Simulation summary

| formula | space group | system | theory | result |
|---|---|---|---|---|
| PdSiTe4 | #12 | - | r²SCAN+rVV10 | DOS(E_F) 0.16 per eV per atom |
| CdGaSbS | R3m | - | r²SCAN+rVV10 shifted to the HSE06 gap | ordinary refractive index at 589 nm 3.41; index of refraction along c at a wavelength of 589 nm 3.21 |
| Ca2Pd2Cd | Immm | - | r2SCAN | shortest Pd–Pd distance 2.71 Å; minimum Pd–Cd interatomic distance 2.74 Å; minimum Ca–Pd interatomic distance 3.03 Å |
| La2PH3 | P-3m1 | - | r2SCAN | energy above hull (E_hull) 0.0 meV atom⁻¹; cohesion energy 4.14 eV atom⁻¹; density ρ 5.27 g/cm3 |
| ZrCu2K2Te4 | #21 | - | r²SCAN+rVV10 | Te 5s orbital occupancy per atom 1.8; VBM-referenced center of mass of the occupied Te 5s partial DOS -11.00 eV; Te 5p orbital occupancy per atom 4.7; VBM-referenced center of mass of the occupied Te 5p partial DOS -2.55 eV |
| Np2YRb3S6 | #12 | - | r²SCAN+rVV10 | average Bader charge of Rb 0.80 e; average Bader charge of Y 2.02 e; average Bader charge of Np 1.89 e; average Bader charge of S -1.36 e |
| Nb4CN | #12 | - | r2SCAN | average volume per atom 14 Å³ per atom |
| Sn3SeS2 | P-3m1 | - | r²SCAN+rVV10 | formation energy per atom -0.4 eV atom⁻¹ |
| CuCaSrGeSi2 | #69 | - | r2SCAN | ρ × λ (worst axis) 114 ×10⁻¹⁶ Ω m² |
| SnIr2RuSc4 | #166 | - | r2SCAN | lightness (L*) 72; CIELAB a* 6; CIELAB yellow-blue coordinate b* 4; chroma C* 8 |
| Ti2IrPt | Cmmm | - | r2SCAN | reflectance at 450 nm 54 %; reflectance at 550 nm 54 %; reflectance at 633 nm 55 %; reflectance at 650 nm 55 % |
| MnCr2V3 | #123 | - | r2SCAN | modulus of rigidity 65.8 GPa; Young's modulus 166 GPa; Poisson's ratio ν 0.26; density ρ 6.78 g/cm3; K 115 GPa; A_U 0.78 |
| Al3TiSc12 | #123 | - | r2SCAN | free-carrier plasma frequency 1.85 eV; square root of the mean-square Fermi velocity 1.88 ×10⁵ m/s; product of resistivity and mean free path 31.4 ×10⁻¹⁶ Ω m²; plasma frequency along the direction where it is lowest 1.53 eV; largest principal plasma frequency 1.99 eV; ρλ along the most favorable axis 26.5 ×10⁻¹⁶ Ω m² |
| Al3Au2PtZrHf2 | #38 | - | r2SCAN | formation energy per atom -0.9 eV atom⁻¹ |
| In2MnCsBr5 | #140 | - | r²SCAN+U+rVV10 | electron effective mass 0.90 m_e |
| BaMnO4B | #62 | - | r²SCAN+U | magnetic moment at the Mn site 3.29 Bohr magnetons |
| KTaBr3Cl3 | R3m | - | r²SCAN+rVV10 | splitting of the top two valence bands 0.09 eV |
| ScAc2K3S6 | #12 | - | r²SCAN+rVV10 | main component V_zz of the EFG tensor at Sc -0.26 ×10²¹ V/m²; Sc quadrupolar asymmetry parameter η_Q 0.40; modulus of the scandium nuclear quadrupole coupling e²Qq/h 1.36 MHz; Sc NQR frequency ν_NQR (highest line) 0.287 MHz; main component V_zz of the EFG tensor at Ac 17.9 ×10²¹ V/m²; Ac quadrupolar asymmetry parameter η_Q 0.03 |
| Ag2PdCa8 | #12 | - | r2SCAN | reflectance at 450 nm 50 %; reflectance at 550 nm 66 %; reflectance at 633 nm 68 %; reflectance at 650 nm 69 % |
| Pd15Mg4Te | #123 | - | r2SCAN | ρ × λ (worst axis) 20.7 ×10⁻¹⁶ Ω m² |
| Pt2Rh3V3 | #47 | - | r2SCAN | Bader volume averaged over V sites 9.6 Å^3; Bader volume averaged over Rh sites 15.3 Å^3; Bader volume averaged over Pt sites 18.2 Å^3 |
| HfIrSn | P-62m | - | r2SCAN | Bader volume averaged over Hf sites 13.9 Å^3; Bader volume averaged over Ir sites 24.3 Å^3; Bader volume averaged over Sn sites 18.8 Å^3 |
| Ir4MnLa2P3 | #115 | 193Ir Mössbauer parameters | r2SCAN | ⟨δ⟩ relative to Ir metal -0.06 mm/s |
| AlBe4Np2Si3 | #115 | - | r2SCAN | Bader volume averaged over Np sites 20.3 Å^3; Bader volume averaged over Be sites 3.6 Å^3; Bader volume averaged over Al sites 15.6 Å^3; Bader volume averaged over Si sites 25.4 Å^3 |